Simulation summary

RPBE//r2SCAN+rVV10 gives tetrakis(dimethylamido)molybdenum adsorbed on Ru(0001) surface covered by disordered RuO2 with 3.8 OH/nm² (Ru native-oxide model) (1.57 nm² cell) (remark: not checked against measurements; includes a change of the surface's moments; includes a rearrangement of the surface; its electronic state is in doubt; one patch of a glass that a learned potential made) a molecular adsorption energy (negative if bound) of 0.10 eV.
transition-state theory on optB88-vdW//r2SCAN+rVV10 predicts that the reaction Ru(PhEt)(Et-chd·H)* + H2 → RuH(PhEt)(Et-chd·H)* + H* (with that H on an atom that held the fragment) on β-Si3N4(0001) with 6.0 OH and 6.0 NH per nm², carrying the product of O-H* + Ru(PhEt)(Et-chd) → O-Ru(PhEt)(Et-chd·H)* (1.50 nm² cell, gas at 10 Pa) (remark: not checked against measurements; a by-product's leaving isn't counted; a lower path may exist; a product has no bond to the surface, and might desorb; other bonds change too; the product can fall back, so it assumes a further step that takes 1 s; the slab has a lower form; with estimated vibrations) has a log10 of the net rate per site in s⁻¹, ignoring competing reactions (150 °C) of -7.0, a log10 of the net rate per site in s⁻¹, ignoring competing reactions (250 °C) of -5.4, a log10 of the net rate per site in s⁻¹, ignoring competing reactions (350 °C) of -6.1 and a log10 of the net rate per site in s⁻¹, ignoring competing reactions (450 °C) of -6.9.
r2SCAN+rVV10 gives the reaction AlHMe2 → C2H6Al* + H* (by C-H scission, on the surface's metal atoms; AlHMe2 = hydridodimethylaluminium) at a full inhibitor layer of aniline (bound by aniline → C6H6N* + ½ H2; 4.5 per nm²), less one molecule per cell, on bare TiN(100) surface (1.78 nm² cell) (remark: not checked against measurements) a transition-state energy (relative to the separated reactants) of 0.44 eV, an activation barrier (from the adsorbed state) of 2.35 eV, a shift of the transition-state energy by the inhibitor (inhibited less uninhibited surface, each at its best site) of 1.17 eV and a reaction energy (from the separated reactants to the adsorbed products) of -0.77 eV.
transition-state theory on rev-vdW-DF2//r2SCAN+rVV10 gives the reaction [C8H17O3P]H* + Hf(NMe2)4 → [C8H17O3P]Hf(NMe2)3* + HNMe2 (Hf(NMe2)4 = tetrakis(dimethylamido)hafnium) at a full inhibitor layer of octylphosphonic acid (bound by OctPO3H2 + OH* → PC8H17O3* + H* + H2O; 5.0 per nm²), less one molecule per cell, on amorphous HfO2 with 6.7 OH per nm² (1.19 nm² cell, gas at 10 Pa) (remark: not checked against measurements; from a constrained structure, not a true saddle; one patch of a glass that a learned potential made; the reference layer relaxed to a lower form; with estimated vibrations) a log10 of the rate constant of the reaction from the adsorbed state in s⁻¹ (250 °C) of -39.8.
r2SCAN+rVV10 predicts that the reaction N-H* + RuO4 → N-RuO3(OH)* on Si(100)-(2×1), with one NH2 and one H on each dimer, and every NH2 on the same side of the row (1.18 nm² cell) has a H-O distance at the transition state (a bond that the reaction forms) of 1.12 Å, a Ru-N distance at the transition state (a bond that the reaction forms) of 2.51 Å, a N-H distance at the transition state (a bond that the reaction breaks) of 1.39 Å and a lower bound on the transition state's imaginary frequency of 923 cm-1.
rev-vdW-DF2//r2SCAN+rVV10 predicts that the reaction [C4H9S]* + SiH3(NSi2H6) → NSi2H6* + [C4H9S]SiH3 at a full inhibitor layer of butanethiol (bound by BuSH → C4H9S* + ½ H2; 6.1 per nm²) on bare (111) face of copper (1.48 nm² cell) (remark: not checked against measurements; a surface atom is drawn up, over an unknown barrier; from a constrained structure, not a true saddle) has a transition-state energy (relative to the separated reactants) of 4.74 eV and an activation barrier (from the adsorbed state) of 5.06 eV.
transition-state theory on rev-vdW-DF2//r2SCAN+rVV10 predicts that the reaction C6H15OSi* + H2 → C6H16OSi + H* at a full inhibitor layer of butyl(dimethylamino)dimethylsilane (bound by SiMe2(nBu)(NMe2) + H* → SiC6H15* + C2H7N; 2.7 per nm²) on a-Al2O3 slab with 7.2 surface OH per nm² (1.11 nm² cell, gas at 10 Pa) (remark: r2SCAN+rVV10 missed its lab check on layers' densities and losses; one patch of a glass that a learned potential made; the slab has a lower form) has a log10 of the net rate per site in s⁻¹, ignoring competing reactions (150 °C) of -19.5, a log10 of the net rate per site in s⁻¹, ignoring competing reactions (250 °C) of -15.3, a log10 of the net rate per site in s⁻¹, ignoring competing reactions (350 °C) of -12.5 and a log10 of the net rate per site in s⁻¹, ignoring competing reactions (450 °C) of -10.4.
transition-state theory on optB88-vdW//r2SCAN+rVV10 predicts that bis(cyclopentadienyl)cobalt adsorbed on a full inhibitor layer of acetic acid (bound by AcOH → C2H3O2* + ½ H2; 7.6 per nm²), less one molecule per cell, on bare (0001) face of ruthenium (1.57 nm² cell) (remark: not checked against measurements; with estimated vibrations) has a log10 of the rate constant of molecular desorption in s⁻¹ (150 °C) of 11.2, a log10 of the rate constant of molecular desorption in s⁻¹ (250 °C) of 12.3 and a log10 of the rate constant of molecular desorption in s⁻¹ (350 °C) of 12.9.
r2SCAN+rVV10 gives the reaction Y(MeCp)3 → C18H20Y* + H* (by C-H scission; Y(MeCp)3 = tris(methylcyclopentadienyl)yttrium) at a full inhibitor layer of (dimethylamino)trimethylsilane (bound by SiMe3(NMe2) → SiC5H14N* + ½ H2; 2.0 per nm²) on bare (110) face of tungsten (1.48 nm² cell) (remark: the inhibitors move aside, over an unknown barrier) a Bader charge of the reacting C atom at the transition state of -0.20 e and a Bader charge of the reacting H atom at the transition state of -0.19 e.
transition-state theory on rev-vdW-DF2//r2SCAN+rVV10 predicts that the reaction C5H13O2Si* → C3H7* + C2H6O2Si* at a full inhibitor layer of trimethoxy(propyl)silane (bound by Si(nPr)(OMe)3 → SiC5H13O2* + CH2O* + ½ H2; 2.0 per nm²) on bare (110) face of molybdenum (1.54 nm² cell) (remark: r2SCAN+rVV10 missed its lab check on layers' densities and losses; a higher saddle may lie on the way; other bonds change too; the product can fall back, so it assumes a further step that takes 1 s; the products may lie far above their lowest places; with estimated vibrations) has a log10 of the net rate per site in s⁻¹, ignoring competing reactions (150 °C) of -3.0 and a log10 of the net rate per site in s⁻¹, ignoring competing reactions (250 °C) of -2.5.
HSE06-D3(BJ)//r2SCAN+rVV10 predicts that the reaction O-H* + MoOCl4 → O-MoCl4(OH)* on amorphous Si2N2O slab bearing NH2 (1.7 nm⁻²), OH (3.4 nm⁻²) and NH (3.4 nm⁻²) (1.18 nm² cell) (remark: r2SCAN+rVV10 missed its lab check on barriers; a lower path may exist; its edge-sharing tetrahedra may be unusually reactive; one patch of a glass that a learned potential made; the slab has a lower form) has an activation barrier (from the adsorbed state) of 1.19 eV and a transition-state energy (relative to the separated reactants) of -0.06 eV.
transition-state theory on ωB97M-V//r2SCAN+rVV10 gives the reaction O-[C3H9Si]* + Cu(dmap)2 → O-Cu(dmap)* + [C3H9Si]dmap (Cu(dmap)2 = bis(1-dimethylamino-2-propoxo)copper) at a full inhibitor layer of (dimethylamino)trimethylsilane (bound by SiMe3(NMe2) + H* → SiC3H9* + C2H7N; 2.8 per nm²), less one molecule per cell, on a-SiO2 slab with 4.1 surface OH per nm² (1.45 nm² cell, gas at 10 Pa) (remark: not checked against measurements; an unconfirmed saddle; one patch of a glass that a learned potential made; the slab has a lower form; with estimated vibrations) a log10 of the rate constant of the reaction from the adsorbed state in s⁻¹ (250 °C) of -6.6.